Calculated properties

Task: estimate the AM05 result for Sc2CrNi9 (P4/mmm).
Answer: density of states within about 0.4 eV of the Fermi level 0.841 states/eV per atom, spin polarisation near the Fermi level 29.91 % and largest spin moment on one atom 1.117 μB

Q: What does rev-vdW-DF2 give for CuCo2Al3 (I4/mmm) (+2.25% shear strain between [100] and [001])?
A: The density of states within about 0.4 eV of the Fermi level is 0.503 states/eV per atom.

Task: estimate the DFT (PBEsol) result for Ga2Al6N4Sb3As (Cm) (+3% strain applied along the [010] axis).
Answer: density of states within about 0.4 eV of the Fermi level 0.230 states/eV per atom, energy relative to the unstrained cell 3.967 meV/atom and uniaxial stress, positive in tension 2.418 GPa

Q: What does DFT (r2SCAN) give for Ni6CuAgGa4 (I4/mmm) (under biaxial strain of +3% in the (100) plane, other dimensions fixed)?
A: The density of states within about 0.4 eV of the Fermi level is 0.509 states/eV per atom, the energy relative to the unstrained cell is 23.68 meV/atom and the mean in-plane stress, positive in tension is 9.597 GPa.